Computed values

r2SCAN+rVV10 run on bare TiN(100), surface Ti atom (bonded to 5 N, and to Cl of the adsorbate; level with the adsorbate-free surface's top heavy atom; one of 4 alike) beside intact adsorbed TaCl5, coverage 0.86 per nm² finished: length of the shortest titanium–nitrogen bond = 2.10 Å, longest Ti–N bond length = 2.17 Å, d(Ti–Cl_ads) = 2.46 Å